DFT results

| compound | symmetry | case | functional | VBM depth below vacuum [eV] |
|---|---|---|---|---|
| BaCdBiF | P4/nmm | (100) surface, 9.3 Å film | DFT (r2SCAN) | 2.99 |